Calculated properties

DFT-r2SCAN run on amorphous InGaZnO4 of low density (5.24 g/cm³), In atom (neighbours O at 2.06, 2.10, 2.13, 2.16 and 2.33 Å; nearest metal Zn at 2.98 Å; 4.39 Å from the defect) at an O vacancy holding one H (charge 0; as H on metal; the missing O was bonded to 1 In, 1 Ga and 1 Zn; nearest metals Ga at 1.7 Å, Zn at 1.9 Å, Zn at 2.9 Å, In at 3.1 Å and In at 3.6 Å) (remark: not checked against measurements; a learned potential made the glass; it may ionize in a larger cell; this method's Ga and In couplings were 30 to 70% too small in two measured radicals; the isotropic part lacks core polarization) finished: isotropic ¹¹⁵In hyperfine coupling = 359 MHz, principal ¹¹⁵In hyperfine value (smallest in size) = 355 MHz, principal ¹¹⁵In hyperfine value (middle in size) = 356 MHz, principal ¹¹⁵In hyperfine value (largest in size) = 367 MHz